ZnSiN2 (space group P3m1); DFT (PBE); elastic constant C13: 76.89 GPa; elastic constant C33: 367.6 GPa; elastic constant C44: 72.30 GPa
LiCuS (space group No. 131); r2SCAN meta-GGA; elastic constant C13: 52.07 GPa; elastic constant C33: 114.9 GPa; elastic constant C44: 44.88 GPa
MgCdZn2O4 (space group No. 156); DFT-LDA; elastic constant C13: 110.7 GPa; elastic constant C33: 217.4 GPa; elastic constant C44: 24.96 GPa; νH: 0.391; isotropic aggregate VP: 5.718 km/s; transverse wave speed cT in a polycrystalline solid: 2.423 km/s
GaAl4Sb5 (space group No. 160); DFT (PBEsol); elastic constant C13: 28.65 GPa; elastic constant C33: 103.0 GPa; elastic constant C44: 25.91 GPa; νH: 0.269; empirical Vickers hardness estimate: 4.416 GPa; isotropic aggregate VP: 4.547 km/s